tetragonal intermetallic Au10CoNi (I4/mmm) by r²SCAN (remark: not the ground state) → lowest ω_opt(Γ) (< 0 if imaginary) 33.73 cm-1
In3GaS4 (R3m), on the lattice of In3GaSe4 by MACE-MPA-0+D3(BJ) (machine-learned potential) → lowest ω_opt(Γ) (< 0 if imaginary) 11.89 cm-1
hexagonal zinc oxide ZnO (P63mc), (11-20) biaxial strain, ε = -0.5% by PET-MAD-S 1.6 (machine-learned potential) → lowest ω_opt(Γ) (< 0 if imaginary) 29.64 cm-1
monoclinic Cu2 Ge1 Hg1 S2 Te2 (C2) by r²SCAN → lowest ω_opt(Γ) (< 0 if imaginary) 38.79 cm-1
monoclinic Pb1 S2 Sn4 Te4 Zn1 (Cm) by PET-OMat-S (machine-learned potential) → lowest ω_opt(Γ) (< 0 if imaginary) 29.98 cm-1
LaAuGa6 (P4/mmm), at 5 GPa by GGA-PBEsol → lowest ω_opt(Γ) (< 0 if imaginary) 44.76 cm-1
rhombohedral chromium nitride Cr3N2 (R-3m) by MACE-MPA-0 (machine-learned potential) → lowest ω_opt(Γ) (< 0 if imaginary) 143.0 cm-1
trigonal intermetallic Ru2NiAl3 (P-3m1), at 5 GPa by GGA-PBEsol → lowest ω_opt(Γ) (< 0 if imaginary) 193.5 cm-1